Calculated properties

Task: estimate the r2SCAN+rVV10 result for a shorted SrRuO3(001)/BaTiO3(001)/SrRuO3(001) MFM stack (tetragonal P4mm ferroelectric, RuO2 electrode termination) (17 cation planes thick, ending in BaO, cubic perovskite SrRuO3 strained to fit the film, abrupt single-domain model, with Ca in place of all the outermost cations at its top interface) (remark: not checked against measurements; sensitive to spin; a band edge is near the Fermi level in r2SCAN+rVV10, so carriers may spill into the film).
Answer: Δ[(φn,top + φn,bottom)/2] between polarization states (up − down) 0.05 eV

Task: estimate the PBEsol on r2SCAN+rVV10 geometries result for a shorted FeCAP made of (001)-oriented Pca21 Hf0.5Zr0.5O2 and W(110) electrodes (8 cation planes thick, ordered alloy, bcc W strained to fit the film, abrupt single-domain model, polarization counted from cubic fluorite, with 1/2 O removed and 1/2 F added for each outermost cation at its top interface) (remark: not checked against measurements).
Answer: Δ[(φn,top + φn,bottom)/2] between polarization states (up − down) 0.06 eV and net energy change on reversing the polarization from down to up -0.14 J/m²

Q: What does TASK on r2SCAN+rVV10 geometries give for a shorted FeCAP made of (111)-oriented Pca21 Hf0.5Zr0.5O2 and Ru(0001) electrodes (6 cation planes thick, ordered alloy, hcp Ru strained to fit the film, abrupt single-domain model, polarization counted from cubic fluorite, with 1/2 F added for each outermost cation at its top interface) (remark: not checked against measurements)?
A: The Δ[(φn,top + φn,bottom)/2] between polarization states (up − down) is 0.17 eV.